rev-vdW-DF2 gives interstitial O in the subsurface of Al/Co-terminated CoAl(110) (1.5 O atoms/nm², lowest-energy site within 2.15 Å below the surface) (remark: this method missed its lab check on pure metals) an absorption energy (O referenced to gas-phase H₂O − H₂, negative = exothermic) of 1.18 eV and a ΔE relative to on-surface O of 2.01 eV.
rev-vdW-DF2 predicts that interstitial C in the subsurface of Al/Rh-terminated RhAl(110) (1.3 C atoms/nm², lowest-energy site within 2.15 Å below the surface) (remark: this method missed its lab check on pure metals) has a C incorporation energy referenced to gaseous CH₄ minus 2 H₂ (negative means exothermic) of 3.75 eV and a ΔE relative to on-surface C of 0.74 eV.
BEEF-vdW on rescaled rev-vdW-DF2 geometries gives subsurface interstitial S under the Al-terminated RuAl(100) surface (1.4 S atoms/nm², most stable site up to 2.15 Å deep) (remark: the same calculation in rev-vdW-DF2 missed its lab check on pure metals; a host atom moved far off its site; metastable, as a structure with a displaced host atom lies over 1 eV lower) an absorption energy (S referenced to gas-phase H₂S − H₂, negative = exothermic) of 2.47 eV and a ΔE relative to on-surface S of 4.24 eV.
RPBE on rescaled rev-vdW-DF2 geometries predicts that interstitial O in the subsurface of Al/Sc-terminated Al₃Sc(111) (1.1 O atoms/nm², lowest-energy site within 2.15 Å below the surface) (remark: the same calculation in rev-vdW-DF2 missed its lab check on pure metals) has an absorption energy (O referenced to gas-phase H₂O − H₂, negative = exothermic) of -0.52 eV and a ΔE relative to on-surface O of 1.29 eV.